DFT results

[PBE] TiWMoAl (F-43m): computed band gap = 0.00 eV
[PET-MAD-S 1.6 (machine-learned potential)] trigonal TiNbSi (P3m1, #156): E_form = -0.12 eV/atom
[AM05] TaNbMo (P3m1): DOS within ~0.2 eV of EF = 0.904 states/eV per atom
[PBEsol] trigonal GaAlPSb (P3m1, #156): c33 = 140.0 GPa, c44 = 28.51 GPa, ν_VRH = 0.266, Vickers hardness HV from an empirical formula = 5.546 GPa, longitudinal sound speed in the polycrystalline material = 5.194 km/s, aggregate shear-wave velocity VS = 2.934 km/s